Au3 In1 Sb2 (I4/mmm, no. 139) by r²SCAN+SOC → density of states within about 0.2 eV of the Fermi level 0.387 states/eV per atom
Ag1 Ba1 Mg2 Zn1 (I4mm, no. 107) by r2SCAN → density of states within about 0.2 eV of the Fermi level 0.671 states/eV per atom
Au1 Cu2 Zn1 (I-4m2, no. 119) by optB88-vdW → density of states within about 0.2 eV of the Fermi level 0.292 states/eV per atom, mean Fermi velocity 11.16 10⁵ m/s
Pd2 Si1 Y1 (10-10) surface (P63/mmc, no. 194), 3.7 Å thin film by SCAN+rVV10 → density of states within about 0.2 eV of the Fermi level 0.575 states/eV per atom
1T-TiTe2, free-standing 2D crystal, 1-layer-thick film by PBEsol → density of states within about 0.2 eV of the Fermi level 0.479 states/eV per atom
As2 Ca1 Fe1 Ni1 (I-4m2, no. 119) by HSE06 (remark: not the ground state) → density of states within about 0.2 eV of the Fermi level 0.340 states/eV per atom, spin polarisation near the Fermi level -17.77 %, largest spin moment on one atom 3.039 μB
Al1 Pt2 Si1 Zn4, (11-20)-oriented film, thickness ≈ 10 Å, indices referred to the ordered cell, Rh substituted for the outermost Pt by PBEsol → density of states within about 0.2 eV of the Fermi level 0.350 states/eV per atom
AmP (Fm-3m), (110) surface, 11.9 Å film by HSEsol → density of states within about 0.2 eV of the Fermi level 0.285 states/eV per atom, spin polarisation near the Fermi level 99.86 %, largest spin moment on one atom 5.965 μB
U3Si (I4/mcm), (101) surface, 7.3 Å film by HSE06 → density of states within about 0.2 eV of the Fermi level 1.135 states/eV per atom
Sn1 Ti1 Zr1 (101) surface (P4/nmm, no. 129), 10.6 Å thin film by r2SCAN → density of states within about 0.2 eV of the Fermi level 1.173 states/eV per atom
Ru3 Ti5, (110)-oriented film, thickness ~9 Å, Mn replacing the outermost Ru atoms by HISS → density of states within about 0.2 eV of the Fermi level 0.574 states/eV per atom
NiAuIn4 (P4/mmm), (101) surface, 14.6 Å film by BEEF-vdW → density of states within about 0.2 eV of the Fermi level 0.447 states/eV per atom
Hf1 Mo1 Zn1 Zr1 (110) surface (F-43m, no. 216), 4.7 Å thin film by HSE06 → density of states within about 0.2 eV of the Fermi level 0.867 states/eV per atom
La5 Ru1 Se4 (110) surface (I4/m, no. 87), 13.4 Å thin film by r2SCAN → density of states within about 0.2 eV of the Fermi level 0.570 states/eV per atom
Au3 Ca2 Y2 (0001) surface (R-3m, no. 166), 16.3 Å thin film by PBEsol → density of states within about 0.2 eV of the Fermi level 0.798 states/eV per atom
Au1 Ga2 Ir1 La1 (P4/nmm, no. 129) by LDA → density of states within about 0.2 eV of the Fermi level 0.706 states/eV per atom